Simulation summary

* Nb4TiS9 (space group P63/mmc): LDA bulk modulus 66 GPa
* MoCrO4 (space group P21/c): r2SCAN+U bulk modulus 230 GPa
* Bi35In35CdO (space group Pm): r2SCAN+rVV10 bulk modulus 34 GPa
* Cs2CuMnSe2S2 (space group Fdd2): r²SCAN bulk modulus 18 GPa
* Ni5SiBi (space group Cmcm): LDA bulk modulus 93 GPa
* ZrY6CaON7 (space group P4/mmm): r2SCAN+rVV10 bulk modulus 173 GPa
* MgNiGe3O8 (space group R-3m): r²SCAN bulk modulus 129 GPa
* PtZnO2 (space group P42/mmc): r²SCAN bulk modulus 179 GPa
* TiAl2La2SrO9 (space group P3c1): r²SCAN bulk modulus 195 GPa
* CuRh4MnBa4 (space group P2/m): r²SCAN bulk modulus 19 GPa
* ordered Ta0.25Nb0.75N (space group P-6): r²SCAN bulk modulus 308 GPa
* Nd8O9Se3 (space group C2/m): r²SCAN bulk modulus 93 GPa
* Cs3CO3Cl (space group R-3c): r2SCAN+rVV10 bulk modulus 21 GPa
* Pt5Ni6 (space group P1): r²SCAN bulk modulus 216 GPa
* Cu4Mg3LiSb4 (space group P-43m): r²SCAN bulk modulus 73 GPa
* La2RbTe3 (space group P-3m1): r²SCAN bulk modulus 33 GPa